3C-SiC [F-43m], vacancy of C, net spin 1 μB at charge +1 and 0 μB at charge 0 by HISS → ΔQ in the one-dimensional configuration coordinate diagram (+1/0) 1.96 amu^½ Å, max. atomic displacement, +1/0 0.16 Å
quartz (SiO2) [P3221], F interstitial, overall spin moment 0 μB when the defect charge is +1, 1 μB when it is 0, metastable arrangement when it is 0 by HISS (remark: the same atoms are lower as another defect) → ΔQ in the one-dimensional configuration coordinate diagram (+1/0) 3.19 amu^½ Å, max. atomic displacement, +1/0 0.32 Å
polar orthorhombic HfO2 [Pca21], N substituting for O, O site, CN = 4 (Hf), d_avg = 2.18 Å, M = 0 μB (q = +5), 1 μB (q = +4), metastable at q = +4 by HISS (remark: it has rearranged away from the named sites; one charge is never the lowest (negative U); an unsure charge correction; a lower structure may be missing) → ΔQ in the one-dimensional configuration coordinate diagram (+5/+4) 6.12 amu^½ Å, max. atomic displacement, +5/+4 0.31 Å
interstitial H near the interface of nitrided SiO2 on Si(110), d = 5.1 Å from interface 2 into a-SiO2, bonding: 1 O (q = +1), 1 Si (q = -1) by HSE06 (remark: one site in one model; its depth differs with its charge; this method missed its lab check; includes rebonding) → ΔQ = (Σ m_i ΔR_i²)^½ between charge states +1 and -1 8.6 amu^½ Å